{"compound": "cubic ordered In0.75Al0.25As", "space_group": "P-43m, no. 215", "system": "Li_{Al} center, alloy with an ordered atomic arrangement", "method": "HSE06", "remark": "not converged with the cell's size", "0–0 transition energy for electron capture starting from charge state -1 [eV]": 0.86, "relaxation energy for electron capture in charge state -1 [eV]": 0.33, "avg. phonon energy (e⁻ capture at q = -1) [meV]": 25, "lower bound on the electron–phonon coupling strength (Huang–Rhys S) for electron capture at defect charge -1": 13.5, "classical electron capture barrier ΔE_b (initial charge -1) [eV]": 0.21, "photoluminescence peak energy for radiative recombination of a conduction-band electron with the defect in charge state -1 [eV]": 0.53}
{"compound": "fluorinated monoclinic HfO2(-111) with 18.3 × 10¹⁴ F atoms/cm²", "system": "one impact of a neutral 75 eV Ar atom, normal incidence, aimed 0.1 Å from the highest Hf atom, on a line passing 0.54 Å from an F 1.8 Å above the top and 0.10 Å from an Hf at the top, slab at 0 K, at the moment of greatest force on the projectile", "method": "PBEsol on r²SCAN geometries", "remark": "not checked against measurements; one trajectory, not a mean", "system potential energy measured from that of the unperturbed target and the free projectile [eV]": 21.35}
{"compound": "corundum (aluminum oxide)", "system": "(F_{O}–Zr_{Al}) defect complex, charge +1, spin 1/2, about C1 symmetry, nucleus: Al with 6 O at 1.83 to 1.98 Å, 3.56 Å from the atom with the most spin", "method": "HSE06", "²⁷Al C_Q [MHz]": -3.12, "quadrupole asymmetry parameter": 0.62, "Voronoi atomic spin population ρ [electrons]": 0.003, "s contribution to the site's PAW-sphere spin magnetisation [electrons]": 0.001, "site-projected net spin of p character (PAW sphere) [electrons]": 0.001, "d-orbital spin population in the atom's PAW sphere [electrons]": 0.001}
{"compound": "amorphous mixed oxide of indium, gallium and zinc in the atomic proportions 2:1:2", "system": "Ga atom (bonded to 5 O; 3.85 Å from the defect) at an O vacancy holding one H (charge +1; as H on metal; the missing O was bonded to 1 Ga and 3 Zn; nearest metals Zn at 2.0 Å, Zn at 2.2 Å, Ga at 2.3 Å, Zn at 2.7 Å and Zn at 3.3 Å)", "method": "r2SCAN", "remark": "not checked against measurements; a learned potential made the glass; without the cell's charged background, about 0.2 eV higher per unit of positive charge; with the core hole its sign may differ", "initial-state chemical shift of the Ga 1s binding energy from its mean in the defect-free film [eV]": -0.13, "defect-induced initial-state shift in the Ga 1s binding energy of the same atom [eV]": 0.05}